{"compound": "La3Sc3As2S", "space_group": "#8", "method": "AM05", "remark": "doubtful: it includes the strain energy of another functional's geometry", "formation energy referenced to the C2/m phases of Sc6As2S and La6As2S [meV per atom]": 41.55}